Calculated properties

## La-doped wurtzite AlN with La on 33.3% of cation sites, (0001) film at -3% biaxial strain, one quasi-random Al32La16N48 cell
PBEsol results
remark: the same calculation in r2SCAN+rVV10 missed its lab check
high-frequency dielectric constant perpendicular to the c axis: 6.76
ε_∞,∥: 6.82

## wurtzite GaN with 4.17% Ca and 2.08% Ta on the cation sublattice, stress-free, one quasi-random Ga45Ca2TaN48 cell
LDA results
remark: the same calculation in r2SCAN+rVV10 missed its lab check
high-frequency dielectric constant perpendicular to the c axis: 5.82
ε_∞,∥: 6.01

## Ca-doped wurtzite ZnO with Ca on 8.33% of cation sites, (0001) film at 0% biaxial strain, one quasi-random Zn44Ca4O48 cell
PBEsol results
remark: the same calculation in r2SCAN+rVV10 missed its lab check
high-frequency dielectric constant perpendicular to the c axis: 4.86
ε_∞,∥: 4.94

## wurtzite GaN with Ca on 4.17% of the cation sites and Si on 4.17% of the cation sites, stress-free, one quasi-random Ga44Ca2Si2N48 cell
HSE06 results
remark: the same calculation in r2SCAN+rVV10 missed its lab check
high-frequency dielectric constant perpendicular to the c axis: 5.07
ε_∞,∥: 5.19

## Gd-doped wurtzite AlN with Gd on 25% of cation sites, stress-free, one quasi-random Al36Gd12N48 cell
LDA results
remark: the same calculation in r2SCAN+rVV10 missed its lab check
high-frequency dielectric constant perpendicular to the c axis: 5.58
ε_∞,∥: 5.65

## B-doped wurtzite AlN with B on 4.17% of cation sites, (0001) film at +3% biaxial strain, one quasi-random Al46B2N48 cell
LDA results
remark: the same calculation in r2SCAN+rVV10 missed its lab check
high-frequency dielectric constant perpendicular to the c axis: 4.59
ε_∞,∥: 4.75

## wurtzite GaN with Zn on 4.17% of the cation sites and Sn on 4.17% of the cation sites, stress-free, one quasi-random Ga44Zn2Sn2N48 cell
LDA results
remark: the same calculation in r2SCAN+rVV10 missed its lab check
high-frequency dielectric constant perpendicular to the c axis: 5.83
ε_∞,∥: 6.02

## wurtzite GaN with Sc on 41.7% of the cation sites, (0001) film at -3% biaxial strain, one quasi-random Ga28Sc20N48 cell
r2SCAN results
remark: the same calculation in r2SCAN+rVV10 missed its lab check
high-frequency dielectric constant perpendicular to the c axis: 5.74
ε_∞,∥: 5.93

## w-AlN:Sc with Sc at 16.7% of cation sites, filling adjacent (0001) cation layers successively, stress-free, Al40Sc8N48 cell
PBEsol results
remark: the same calculation in r2SCAN+rVV10 missed its lab check
high-frequency dielectric constant perpendicular to the c axis: 5.06
ε_∞,∥: 5.17

## wurtzite AlN with 12.5% Be and 12.5% Hf on the cation sublattice, stress-free, one quasi-random Al36Be6Hf6N48 cell
LDA results
remark: the same calculation in r2SCAN+rVV10 missed its lab check
high-frequency dielectric constant perpendicular to the c axis: 5.06
ε_∞,∥: 5.36

## La-doped wurtzite AlN with La on 16.7% of cation sites, (0001) film at -2% biaxial strain, one quasi-random Al40La8N48 cell
LDA results
remark: the same calculation in r2SCAN+rVV10 missed its lab check
high-frequency dielectric constant perpendicular to the c axis: 5.58
ε_∞,∥: 5.76

## wurtzite GaN with Er on 4.17% of the cation sites, stress-free, one quasi-random Ga46Er2N48 cell
HSE06 results
remark: the same calculation in r2SCAN+rVV10 missed its lab check
high-frequency dielectric constant perpendicular to the c axis: 5.16
ε_∞,∥: 5.29

## wurtzite GaN with Ca on 25% of the cation sites and Ge on 25% of the cation sites, stress-free, one quasi-random Ga24Ca12Ge12N48 cell
r2SCAN results
remark: the same calculation in r2SCAN+rVV10 missed its lab check
high-frequency dielectric constant perpendicular to the c axis: 5.68
ε_∞,∥: 5.73

## wurtzite AlN with Gd on 33.3% of the cation sites, (0001) film at +2% biaxial strain, one quasi-random Al32Gd16N48 cell
LDA results
remark: the same calculation in r2SCAN+rVV10 missed its lab check
high-frequency dielectric constant perpendicular to the c axis: 5.91
ε_∞,∥: 5.97

## wurtzite AlN with 16.7% Zn and 16.7% Zr on the cation sublattice, (0001) film at 0% biaxial strain, one quasi-random Al32Zn8Zr8N48 cell
PBEsol results
remark: the same calculation in r2SCAN+rVV10 missed its lab check
high-frequency dielectric constant perpendicular to the c axis: 5.75
ε_∞,∥: 5.99

## wurtzite Al0.75Sc0.25N with Ga on 8.33% of the cation sites, (0001) film at -3% biaxial strain, one quasi-random Al32Sc12Ga4N48 cell
r2SCAN results
remark: the same calculation in r2SCAN+rVV10 missed its lab check
high-frequency dielectric constant perpendicular to the c axis: 4.84
ε_∞,∥: 5.04

## wurtzite AlN with 8.33% Mg and 4.17% Ta on the cation sublattice, stress-free, one quasi-random Al42Mg4Ta2N48 cell
PBEsol results
remark: the same calculation in r2SCAN+rVV10 missed its lab check
high-frequency dielectric constant perpendicular to the c axis: 4.76
ε_∞,∥: 5.02

## wurtzite AlN with 8.33% Mg and 4.17% V on the cation sublattice, stress-free, one quasi-random Al42Mg4V2N48 cell
HSE06 results
remark: the same calculation in r2SCAN+rVV10 missed its lab check
high-frequency dielectric constant perpendicular to the c axis: 4.37
ε_∞,∥: 4.56

## In-doped wurtzite Ga₀.₇₅Sc₀.₂₅N with In on 2.08% of cation sites, stress-free, one quasi-random Ga35Sc12InN48 cell
r2SCAN results
remark: the same calculation in r2SCAN+rVV10 missed its lab check
high-frequency dielectric constant perpendicular to the c axis: 5.69
ε_∞,∥: 5.85

## wz-AlN with Y on 25% of all cation sites, ordered into alternate cation layers along c, stress-free, Al36Y12N48 cell
r2SCAN+rVV10 results
remark: this method missed its lab check
high-frequency dielectric constant perpendicular to the c axis: 5.11
ε_∞,∥: 4.94

## wurtzite AlN with 16.7% Be and 16.7% Ti on the cation sublattice, stress-free, one quasi-random Al32Be8Ti8N48 cell
r2SCAN+rVV10 results
remark: this method missed its lab check
high-frequency dielectric constant perpendicular to the c axis: 5.08
ε_∞,∥: 5.41

## w-AlN:Sc with Sc at 50% of cation sites, filling adjacent (0001) cation layers successively, stress-free, Al24Sc24N48 cell
r2SCAN results
remark: the same calculation in r2SCAN+rVV10 missed its lab check
high-frequency dielectric constant perpendicular to the c axis: 5.37
ε_∞,∥: 5.30

## In-doped wurtzite AlN with In on 41.7% of cation sites, stress-free, one quasi-random Al28In20N48 cell
LDA results
remark: the same calculation in r2SCAN+rVV10 missed its lab check
high-frequency dielectric constant perpendicular to the c axis: 5.59
ε_∞,∥: 5.87

## wurtzite Ga0.75Sc0.25N with Gd on 2.08% of the cation sites, stress-free, one quasi-random Ga35Sc12GdN48 cell
HSE06 results
remark: the same calculation in r2SCAN+rVV10 missed its lab check
high-frequency dielectric constant perpendicular to the c axis: 5.36
ε_∞,∥: 5.48